First-principles data

hexagonal close-packed Zn
functional: r²SCAN
density of states within about 0.2 eV of the Fermi level: 0.170 states/eV per atom
mean Fermi velocity: 15.24 10⁵ m/s

WGeSi [I4mm], (100) surface, 9.9 Å film
functional: LDA
density of states within about 0.2 eV of the Fermi level: 0.558 states/eV per atom

HfZr2N3(110) [I4/mmm], 6.9 Å thick film
functional: PBE
density of states within about 0.2 eV of the Fermi level: 0.362 states/eV per atom

NiSi2, (111) film, about 12 Å thick, with V for the outermost Si
functional: PBE
density of states within about 0.2 eV of the Fermi level: 0.590 states/eV per atom
spin polarisation near the Fermi level: 75.79 %
largest spin moment on one atom: 1.200 μB

CrB-type NiB(001), 7.4 Å thick film
functional: LDA
density of states within about 0.2 eV of the Fermi level: 0.331 states/eV per atom

WSiC2 [R3m], (11-20) surface, 4.7 Å film
functional: PBE
density of states within about 0.2 eV of the Fermi level: 0.456 states/eV per atom

W3GeSi5 [Imm2], (010) surface, 14.6 Å film
functional: PBE
density of states within about 0.2 eV of the Fermi level: 0.453 states/eV per atom

TiCoSi [P-62m]
functional: PBE
density of states within about 0.2 eV of the Fermi level: 0.714 states/eV per atom

PdNiSi2 [Pmn21]
functional: PBEsol
density of states within about 0.2 eV of the Fermi level: 0.290 states/eV per atom

RuCoNi [P3m1], (11-20) surface, 3.8 Å film
functional: r²SCAN
density of states within about 0.2 eV of the Fermi level: 1.149 states/eV per atom
spin polarisation near the Fermi level: -35.29 %
largest spin moment on one atom: 2.030 μB

TaNbCN [P3m1]
functional: PBEsol
density of states within about 0.2 eV of the Fermi level: 0.397 states/eV per atom
mean Fermi velocity: 4.625 10⁵ m/s
shear modulus (Hill average): 173.4 GPa
Young's modulus (Hill average): 444.0 GPa
elastic constant C11: 611.1 GPa
elastic constant C12: 207.6 GPa

NiCuAl3 [P3m1], (11-20) surface, 4.1 Å film
functional: PBE
density of states within about 0.2 eV of the Fermi level: 0.479 states/eV per atom

In [Im-3m], (111) surface, 9.9 Å film
functional: PBEsol
remark: doubtful
density of states within about 0.2 eV of the Fermi level: 0.375 states/eV per atom

WC-type TaC
functional: PBE
density of states within about 0.2 eV of the Fermi level: 0.807 states/eV per atom
mean Fermi velocity: 3.743 10⁵ m/s

NiCuAl2 [P4/mmm]
functional: PBE
density of states within about 0.2 eV of the Fermi level: 0.225 states/eV per atom

2H Cu3Al martensite(100), 8.5 Å thick film
functional: PBE
density of states within about 0.2 eV of the Fermi level: 0.376 states/eV per atom

TiTaGe2Si2 [C2]
functional: PBEsol
density of states within about 0.2 eV of the Fermi level: 0.292 states/eV per atom

D019 MgCd3(0001), 7.5 Å thick film
functional: PBE
density of states within about 0.2 eV of the Fermi level: 0.474 states/eV per atom

TiSi, (010) film, about 8 Å thick, with Hf for the outermost Ti
functional: PBE
density of states within about 0.2 eV of the Fermi level: 0.607 states/eV per atom

FeSb2, (010)-oriented slab, ca. 13 Å thick
functional: PBE
remark: doubtful
density of states within about 0.2 eV of the Fermi level: 0.633 states/eV per atom

Ni3Sn2Bi2 [C2/m]
functional: PBEsol
density of states within about 0.2 eV of the Fermi level: 0.471 states/eV per atom

CoNiCu(010) [Imm2], 3.5 Å thick film
functional: PBE
density of states within about 0.2 eV of the Fermi level: 1.234 states/eV per atom
spin polarisation near the Fermi level: -75.45 %
largest spin moment on one atom: 1.799 μB

orthorhombic Mo2C(010), 9.1 Å thick film
functional: BLYP
density of states within about 0.2 eV of the Fermi level: 0.714 states/eV per atom

Ta2Nb2SSe7 [Cm], 2D form, layer count 2
functional: PBEsol
density of states within about 0.2 eV of the Fermi level: 0.552 states/eV per atom

Ti2MoSi6(001) [C222], 6.5 Å thick film
functional: PBE
density of states within about 0.2 eV of the Fermi level: 0.893 states/eV per atom

VWSi4(010) [Cmmm], 15.6 Å thick film
functional: PBEsol
density of states within about 0.2 eV of the Fermi level: 0.540 states/eV per atom

CsCl-type RuAl
functional: r²SCAN
density of states within about 0.2 eV of the Fermi level: 0.760 states/eV per atom
mean Fermi velocity: 5.824 10⁵ m/s

CoAuSi2(100) [Pmn21], 5.2 Å thick film
functional: r2SCAN+rVV10
density of states within about 0.2 eV of the Fermi level: 0.448 states/eV per atom

BAlAsSb [P3m1]
functional: PBEsol
density of states within about 0.2 eV of the Fermi level: 0.253 states/eV per atom
mean Fermi velocity: 5.342 10⁵ m/s

Zr2CN [R-3m]
functional: PBE
density of states within about 0.2 eV of the Fermi level: 0.249 states/eV per atom
mean Fermi velocity: 8.252 10⁵ m/s

LuScPt2Bi2 [R3m]
functional: PBE
remark: doubtful
density of states within about 0.2 eV of the Fermi level: 0.065 states/eV per atom

Cu2Zn(001) [Cmcm], 5.5 Å thick film
functional: PBEsol
remark: doubtful
density of states within about 0.2 eV of the Fermi level: 0.279 states/eV per atom